Simulation summary

We ran MACE-MPA-0 (machine-learned potential) on a neutral Cd vacancy (site 1 of 6) in Cd3ZnS4 [P3m1] (48-atom cell, from the pure elements) and found that its energy of formation is 3.00 eV.
We ran DFT-PBEsol on Na2CdBrCl3 [Amm2] and found that its average ε_∞ is 2.955 and its mean long-wavelength refractive index is 1.719.
We ran HISS on the (100) surface of Zn3Cd2SSe4 [C2] (18.2-Å-thick slab) and found that its EA is 4.32 eV.
When Pt3NiTa8 [P422] is calculated with EAM (force field), the incompressibility is 180 GPa.
We ran DFT-PBEsol on the (100) surface of SnNbHf [I4/mmm] (6.0-Å-thick slab) and found that its WF is 4.41 eV.
When Pt3Ge2Si2 [C2/m] is calculated with DFT-HSE06, the electronic density of states near the Fermi level (within about 0.2 eV) is 0.225 states/eV per atom.
When a neutral As vacancy in CsRb2Ag3As2 [R-3m] (32-atom cell) is calculated with DFT-HSE06, the computed occupied-unoccupied gap is 0.000 eV.
We ran EAM (force field) on AlPt3Fe2 [Cmmm] and found that its polycrystalline shear modulus in the Voigt-Reuss-Hill approximation is 58.43 GPa, its aggregate Young's modulus Y (VRH) is 160.3 GPa, its Poisson's ratio (Hill) is 0.372, its polycrystalline longitudinal sound velocity is 4.401 km/s, its v_t (polycrystal) is 1.986 km/s and its Debye temperature from elastic constants is 279.9 K.
We ran r2SCAN+D3(BJ) on As2PTe3 [Cm] and found that its average distance from As to its 3 nearest neighbors is 2.708 angstrom and its average distance from P to its 3 nearest neighbors is 2.622 angstrom.
We ran DFT-PBEsol on the (0001) surface of Ga2CoFe4 [R-3m] (17.4-Å-thick slab) and found that its net magnetic moment μ is 1.25 μB/atom.
When Rh5Mo4W [P4/mmm] is calculated with r2SCAN+rVV10, the electronic density of states near the Fermi level (within about 0.4 eV) is 0.581 states/eV per atom.
When Ga3AlIn2As4Sb2 [P1] is calculated with PET-OMAD-S (machine-learned potential), the E_f is -0.22 eV/atom.
When Co6Ru [R-3m] is calculated with PBEsol+DMFT, the largest long-lived d-shell local moment in the paramagnetic state is 0.731 Bohr magnetons and the maximum equal-time d-shell moment is 1.612 Bohr magnetons.
When BiCaBaBr [R-3m] is calculated with DFT-r2SCAN, the electron effective mass is 0.67 mₑ.
We ran optPBE-vdW on a neutral H interstitial defect in Mo5W3 [P4mm] (32-site supercell) and found that its electronic density of states near the Fermi level (within about 0.4 eV) is 0.638 states/eV per atom.
When a neutral C interstitial in Ti2CSi [P63/mmc] (32-atom simulation cell, with respect to the elemental phases) is calculated with DFT-r2SCAN, the energy of formation is 0.62 eV.